compound, system, method, remark, result
amorphous Si3N4 with 4.3 NH2 and 4.3 NH per nm², "reaction Ru(dmbd)(CO)3 → RuC9H10O3(NH2)* (in which the surface's Si-N bond parts, with what it took from the surface in brackets; Ru(dmbd)(CO)3 = tricarbonyl(2,3-dimethylbutadiene)ruthenium) at a full inhibitor layer of butanal (bound by butanal → C4H8O*; 0.9 per nm²), 1.16 nm² cell, gas at 10 Pa", transition-state theory on HSE06-D3(BJ)//r2SCAN+rVV10, not checked against measurements; its edge-sharing tetrahedra may be unusually reactive; one patch of a glass that a learned potential made; the slab has a lower form; with estimated vibrations, "log10 k_fwd (k_fwd in s⁻¹, adsorbed reactant) at 250 °C -1.9"
bare Ru(0001) slab, "reaction [C2H3O2]* + Hf(NO3)4 → NO3* + [C2H3O2]Hf(NO3)3* at a full inhibitor layer of acetic acid (bound by AcOH → C2H3O2* + ½ H2; 7.6 per nm²), 1.57 nm² cell, gas at 10 Pa", transition-state theory on r2SCAN+rVV10, "not checked against measurements; a product has no bond to the surface, and might desorb; an inhibitor lifts off the surface, over an unknown barrier; an unconfirmed saddle; the adsorbed precursor is ionized, so this holds only at about one per cell; the product can fall back, so it assumes a further step that takes 1 s; with estimated vibrations", "log10 of the net rate per site in s⁻¹ at 150 °C, for this reaction in the absence of competing ones -0.7; log10 of the net rate per site in s⁻¹ at 250 °C, for this reaction in the absence of competing ones -3.3; log10 of the net rate per site in s⁻¹ at 350 °C, for this reaction in the absence of competing ones -5.2"
reaction Ti(N(CH3)2)(NH)* → Ti(N(CH3)2)* + NH* on N/Ti-terminated TiN(100), -, harmonic transition-state theory on rev-vdW-DF2, this method missed its lab check on barriers; the saddle has no imaginary mode on a rigid slab, "lg(k_fwd/s⁻¹) at 200 °C -15.8; lg(k_fwd/s⁻¹) at 300 °C -10.8; lg(k_fwd/s⁻¹) at 400 °C -7.3; common logarithm of the rate constant of the back reaction in s⁻¹ per site, at 300 °C and unit coverages 10.3"
amorphous Ta2O5 with 4.7 OH per nm², "MoO2Cl2 adsorbed on a full inhibitor layer of ethanol (bound by EtOH + OH* → C2H5O* + H2O; 4.7 per nm²), less one molecule per cell,, 1.27 nm² cell, gas at 10 Pa", transition-state theory on HSE06-D3(BJ)//r2SCAN+rVV10, not checked against measurements; one patch of a glass that a learned potential made; the slab has a lower form; with estimated vibrations, "log₁₀ of the equilibrium fractional surface coverage of the undissociated molecule at 400 °C, reactions excluded -7.3"